First-principles data

According to r2SCAN meta-GGA, interstitial F next to interstitial F in 4H-SiC (P63mc) (in its lowest form at each charge) (remark: not checked against measurements) has a relaxation volume ΔV_rel of the 0 charge state of 17.3 Å^3, a strain derivative of the formation energy in charge state 0 under tensile biaxial strain in the (001) plane of -539 meV/%, a dE_f/dε for uniaxial stress ∥ [100] (ε > 0 in tension, q = 0, min. over orientations) of -286 meV/% and a dE_f/dε for uniaxial stress ∥ [100] (ε > 0 in tension, q = 0, max. over orientations) of -89 meV/%.
At the ωB97M-V/SMD//B3LYP-D4 level, peracetic acid oxidation of the Ge–Ge bond of the Ge model cluster GeHF2–GeH3 in water (reactants plus 3 explicit H2O, etchant conc. 1 M, multistep oxidative route) (remark: this method missed its lab check; in ωB97M-V/SMD it lies below a neighboring minimum, so is no barrier from that side) shows a Gibbs free energy of the first transition state (Ge-O bond formation and H transfer) relative to the separated reactants at 25 °C of 31.5 kJ/mol.
At the rev-vdW-DF2 level, a parallel bilayer of boron phosphide on MoS2 in AbA Bc stacking (sites lettered from the bottom, anions in capitals, strained to a common lattice) (remark: not checked against measurements; sensitive to the choice of valence shells) shows an interlayer distance between facing atomic planes of 3.267 angstrom.
At the r2SCAN meta-GGA level, a free-standing 0.67 nm thick (110) film of Mo (Im-3m) (3 atomic layers, with 7.1 N atoms/nm² adsorbed in an ordered layer on the top face) shows a relaxed interlayer spacing d_1,2 (layers numbered from the top) of 2.243 angstrom and a relaxed interlayer spacing d_2,3 (layers numbered from the top) of 2.148 angstrom.
At the HSE06-D3(BJ)//r2SCAN+rVV10 level, the reaction Cl* + H* → HCl(g) (recombinative desorption) at the two atoms of one dimer (Si-Cl and Si-H) on otherwise H-covered Si0.5Ge0.5(001)-2×1, strained to the lattice of Si (−2.0%) (2.36 nm² cell) (remark: r2SCAN+rVV10 missed its lab check on barriers; no saddle was found; one random arrangement of the alloy) shows an energy barrier of 2.97 eV.
At the rev-vdW-DF2 level, the surface reaction Ta(NH2)Cl3(ads) + H(ads) → Ta(NH2)Cl2(ads) + HCl(ads) on N-terminated ε-TaN(10-11) (remark: the saddle is mainly another motion than the bond's breaking; a reactant or product has no intact minimum) shows a transition-state Ta–Cl bond length for the bond being broken of 3.79 angstrom, a TS Cl···H distance (bond formation) of 1.36 angstrom, an imaginary frequency of the transition state (magnitude, rigid slab) of 29 cm^-1, a net adsorbate charge at the transition state from Bader analysis of -0.35 e and a ZPE(TS) − ZPE(reactant state) of -0.01 eV.
At the PBEsol on HSE06 geometries level, a N interstitial defect in baddeleyite (ZrO2) (charge +2, spin 1/2, about C1 symmetry, nucleus: O with 3 Zr at 2.04 to 2.15 Å, 2.56 Å from the atom with the most spin) shows an a_iso(¹⁷O) of -3.71 MHz, an electron–nuclear dipolar coupling constant T for ¹⁷O (A∥ = A_iso + 2T) of -1.92 MHz, a nuclear quadrupole coupling constant of ¹⁷O of -0.62 MHz and a N↑ − N↓ in the atom's Voronoi cell of 0.011 electrons.
According to LAK on r2SCAN geometries, an O atom (bonded to 1 Ga and 3 Zn at 1.84 to 2.45 Å) in amorphous Ga-Zn oxide (Ga:Zn = 1:2) (defect-free, quenched sample 2) (remark: such values missed their lab check; a learned potential made the glass) has a NQCC C_Q for ¹⁷O of -3.76 MHz.
At the HSE06 hybrid DFT level, a C interstitial defect complexed with an O interstitial defect in diamond cubic Si (charge +1, spin 1/2, about Cs symmetry, nucleus: C with 3 Si at 1.79 to 1.82 Å, part of the defect and with the most spin) (remark: sensitive to the k-mesh; rough, as it's sensitive to the k-mesh) shows an A_iso(¹³C) of 49.9 MHz and an axial component b of the carbon-13 hyperfine tensor (A∥ = a + 2b) of 47.6 MHz.
At the LAK + Boltzmann transport with a constant mean free path level, YTe3 (Cmcm) (r2SCAN structure, axes a < c < b) (remark: not checked against measurements; without dispersion, so weakly bound layers or chains may lie too far apart) shows a Δρ⊥/ρ0 (orbital, averaged over three axes, Bλ = 100 T·nm) of 2.0 %, a Δρ⊥/ρ0 (orbital, averaged over three axes, Bλ = 1000 T·nm) of 88 %, an ordinary (orbital) longitudinal magnetoresistance averaged over three axes at a field–mean-free-path product of 100 T nm of 0.56 % and an ordinary (orbital) longitudinal magnetoresistance averaged over three axes at a field–mean-free-path product of 1000 T nm of 16 %.
At the HSE06 hybrid DFT level, a N atom occupying an O lattice site in HfSiO4 (#141) (charge +2, spin 1/2, about C1 symmetry, nucleus: Hf with 7 O at 2.01 to 2.46 Å and 1 N at 2.19 Å, 2.19 Å from the atom with the most spin) (remark: a lower, rearranged state exists; the isotropic part lacks core polarization) shows a hafnium-177 hyperfine interaction tensor eigenvalue closest to zero of -11.4 MHz, an intermediate-magnitude principal value of the ¹⁷⁷Hf hyperfine tensor of -12.6 MHz and a largest-magnitude principal value of the ¹⁷⁷Hf hyperfine tensor of -13.8 MHz.
According to HSE06 + Boltzmann transport with a constant relaxation time, LiBaGe2 (#62) (crystal structure from r2SCAN, cell edges b, a, c in order of increasing length) (remark: the same calculation in r2SCAN missed its lab check on Hall coefficients for a constant mean free path; the mean Hall coefficient's sign depends on the scattering that is assumed; so anisotropic that a polycrystal's value can lie far from the mean) has an ordinary RH at 295 K (H ∥ a, low-field limit, negative if electron-like) of 4.09 ×10⁻¹⁰ m³/C, an ordinary RH at 295 K (H ∥ b, low-field limit, negative if electron-like) of 1.48 ×10⁻¹⁰ m³/C, a low-field ordinary Hall coeff. (295 K, B ∥ c, n-type negative) of 3.10 ×10⁻¹⁰ m³/C and an ordinary ⟨RH⟩ (295 K, B → 0, orientation average) of 2.89 ×10⁻¹⁰ m³/C.
According to PBEsol on rescaled r2SCAN geometries, the V_C–O complex in Ti2AlC (#194) (O coordinated by 6 Ti) (remark: not checked against measurements) has an interstitial O–vacancy binding energy without zero-point correction (positive = attractive) of 3.04 eV and an Eb(O–vacancy) for interstitial O (positive = bound, incl. r²SCAN ZPE) of 3.03 eV.
According to r2SCAN+rVV10, an S atom (bonded to O and 2 Cl, and to Co of the surface) of intact adsorbed SOCl2 on clean CoSi2(111) surface with Si–Co–Si trilayer termination (areal coverage of 0.91 per square nanometer) (remark: at best metastable, as a reacted form is lower) has a S–O bond length of 1.44 angstrom, a S–Cl bond length of 2.13 angstrom, a length of the S-Co bond to the substrate of 2.08 angstrom and a height above the topmost non-hydrogen atom of the adsorbate-free surface of 1.9 angstrom.
According to r2SCAN meta-GGA, a P substitutional complexed with an O interstitial defect in diamond-cubic Ge (#227) (experimental lattice constants, q = +1) (remark: such values missed their lab check; one k-point can split like atoms by about 0.3 eV) has a Ge 2p binding energy shift relative to defect-free bulk in the initial-state approximation (single atom 2.5 Å from the defect centre) of 0.43 eV, a Ge 2p binding energy shift relative to defect-free bulk in the initial-state approximation (single atom 2.6 Å from the defect centre) of 0.46 eV, a Ge 2p binding energy shift relative to defect-free bulk in the initial-state approximation (single atom 2.7 Å from the defect centre) of 0.45 eV, a Ge 2p binding energy shift relative to defect-free bulk in the initial-state approximation (single atom 2.8 Å from the defect centre) of 0.48 eV, a Ge 2p binding energy shift relative to defect-free bulk in the initial-state approximation (single atom 3.7 Å from the defect centre) of 0.30 eV and a mean Ge 2p BE shift vs. defect-free bulk in the initial-state approximation (2 atoms 3.8 Å from the defect centre, lower-valued of 2 groups at this distance) of 0.08 eV.
According to r2SCAN+rVV10, polar orthorhombic ZrO2 containing Ce on 12.5% of the cation sites in a planar arrangement, adjacent cation planes normal to the a axis being filled in turn (fully relaxed Zr28Ce4O64 supercell) has a lattice constant a of 5.311 angstrom, a b-axis length of 5.113 angstrom and a lattice constant c of 5.130 angstrom.
According to CCSD(T)//ωB97X-D3(BJ), the gas-phase dissociative ionization e⁻ + EtCOOH → CH3CHC(O)OH + H⁺ + 2 e⁻ (parent molecule: propionic acid) has a 0 K thermochemical threshold energy of 17.58 eV.
According to r2SCAN+rVV10 with HSE06 band edges, a W atom occupying an As lattice site in α-As2Te3 (Wyckoff 4i, first shell of 6 Te, mean neighbour distance 2.87 Å, at the chemical-potential limit most favourable to the defect (W: -0.32 eV, As: 0 eV, zero = pure element)) (remark: not checked against measurements) has a defect formation energy at the valence band maximum (q = +3) of 0.45 eV, a defect formation energy at the valence band maximum (q = +2) of 0.61 eV, a defect formation energy at the valence band maximum (q = +1) of 0.80 eV and a formation energy with the Fermi level at midgap of 1.18 eV.
According to r2SCAN+rVV10, the H-MoSTe/MoSe2 heterobilayer with AbA BaB stacking (top layer S-Mo-Te from the bottom up) (site order bottom to top, uppercase = anion, coherently strained layers) (remark: not checked against measurements) has a valence band maximum at the Γ point with respect to the top-surface vacuum level of -3.897 eV, a proportion of the valence-band-edge state localised in layer 1 from the bottom of 59 %, a proportion of the valence-band-edge state localised in layer 2 from the bottom of 41 %, a CB edge position (0.56 of the way from the zone centre to K) vs. top vacuum level of -3.338 eV, a fraction of the CBM state localized on layer 1 from the bottom of 3 % and a fraction of the CBM state localized on layer 2 from the bottom of 97 %.
At the r2SCAN+rVV10 level, H2 adsorbed on (0001) surface of wurtzite CoO bearing 5.7 bridging OH groups per square nanometre, representing cobalt native oxide (1.40 nm² supercell) shows a difference in cell dipole moment, after minus before adsorption (positive if its positive end points outward) of 0.00 e Å, a ΔE_ZPE of adsorption of 0.06 eV and a ΔS_ads^harm at 250 °C, 1 bar of -77 J/(mol K).
According to scalar-relativistic r2SCAN, a free pair of neutral krypton and tantalum atoms (head-on approach along the lowest potential curve found, at the stated c.m. energy) (remark: not checked against measurements; lacks spin-orbit coupling, which matters here) has an internuclear separation at closest approach for E = 1 eV of 2.341 angstrom, an internuclear separation at closest approach for E = 3 eV of 2.075 angstrom, an internuclear separation at closest approach for E = 10 eV of 1.777 angstrom, an internuclear separation at closest approach for E = 30 eV of 1.493 angstrom and an internuclear separation at closest approach for E = 100 eV of 1.187 angstrom.
At the r2SCAN+rVV10 on rescaled PBEsol geometries level, atomic nitrogen adsorbed on the (0001) surface of Ru (#194) (unreconstructed, B-type step (close-packed, triangular microfacet) on the vicinal (01-19) surface, mean terrace width 10.5 Å, alternating A and B steps, one N per 8.1 Å of step edge) (remark: not checked against measurements) shows a terrace-to-step segregation energy (lowest-energy site on each, positive for enrichment at steps) of -0.34 eV, a change in step line energy upon N segregation from the terrace to the step edge of 41 meV/Å, a log₁₀(θ_step/θ_terrace) for the most favorable step and terrace sites in the dilute Boltzmann limit at 25 °C of -5.7, a log₁₀(θ_step/θ_terrace) for the most favorable step and terrace sites in the dilute Boltzmann limit at 200 °C of -3.6 and a log₁₀(θ_step/θ_terrace) for the most favorable step and terrace sites in the dilute Boltzmann limit at 400 °C of -2.5.
According to transition-state theory on optB88-vdW//r2SCAN+rVV10 (no better than guessing on published processes), the initial uptake of Mo(C6H6)2 with no inhibitor on dimerized Si(100) (2×1) with one Si-H bond on every dimer atom vs. a-SiO2 with [OH] = 4.1 nm⁻² (under 10 Pa of precursor) (remark: r2SCAN+rVV10 missed its lab check on sticking probabilities; first steps on ideal surfaces, not a film's selectivity; one patch of a glass that a learned potential made; the limits are for a further step that takes 1 s or no time; the slab has a lower form; this approach missed its lab check on selectivity; uptake on H-terminated Si is rough; uptake on SiO2 may be too low) has a lower bound on log10 of the uptake rate on hydrogen-terminated silicon relative to SiO2 at 150 °C of -13.7, a lower bound on log10 of the uptake rate on hydrogen-terminated silicon relative to SiO2 at 250 °C of -11.2, a lower bound on log10 of the uptake rate on hydrogen-terminated silicon relative to SiO2 at 350 °C of -9.3, an upper limit at 150 °C of log10(uptake rate on H-terminated Si / uptake rate on SiO2) of -10.3, an upper limit at 250 °C of log10(uptake rate on H-terminated Si / uptake rate on SiO2) of -5.5 and an upper limit at 350 °C of log10(uptake rate on H-terminated Si / uptake rate on SiO2) of -2.2.
At the r2SCAN+rVV10 level, (0001)-oriented wurtzite AlN between shorted (001)-oriented aluminum electrodes (film thickness 8 cation planes, face-centered cubic aluminum strained in-plane to match the film, atomically sharp interfaces, single-domain state) (remark: not checked against measurements) shows a minimum in-plane principal strain applied to the electrode to match the film (positive for tension) of -4.7 % and a max. principal electrode strain for lattice matching to the film (tensile > 0) of -3.7 %.